Q: What does r²SCAN give for Ba₄MgSb₃O₁₂ (space group Im-3m)?
A: The (V_xx − V_yy)/V_zz at the Sb site is 0.00, the size of the Sb NMR quadrupolar coupling C_Q is 250 MHz and the highest-frequency Sb NQR line is 74.9 MHz.

Task: estimate the r2SCAN+rVV10 result for AgBi₂S₄ (space group Fd-3m).
Answer: (V_xx − V_yy)/V_zz at the S site 0.00, size of the S NMR quadrupolar coupling C_Q 6.39 MHz and highest-frequency S NQR line 3.20 MHz

Task: estimate the r2SCAN+rVV10 result for BaMg₂Cl₆ (space group P-31m).
Answer: (V_xx − V_yy)/V_zz at the Cl site 0.11, size of the Cl NMR quadrupolar coupling C_Q 9.82 MHz and highest-frequency Cl NQR line 4.92 MHz

Q: What does r²SCAN give for AgCo₂Te₄ (space group Fd-3m)?
A: The (V_xx − V_yy)/V_zz at the Te site is 0.00.

Task: estimate the r2SCAN+U result for Cs₂LiNpCl₆ (space group Fm-3m).
Answer: (V_xx − V_yy)/V_zz at the Cl site 0.07, size of the Cl NMR quadrupolar coupling C_Q 6.98 MHz and highest-frequency Cl NQR line 3.49 MHz

Task: estimate the r2SCAN+rVV10 result for Pd₃VTe₄ (space group P-43m).
Answer: (V_xx − V_yy)/V_zz at the Te site 0.00

Q: What does r²SCAN give for BaB₂Se₄ (space group I4/m)?
A: The (V_xx − V_yy)/V_zz at the Se site is 0.54.

Q: What does r²SCAN give for CaCo₄Sn₁₂ (space group Im-3)?
A: The (V_xx − V_yy)/V_zz at the Sn site is 0.34.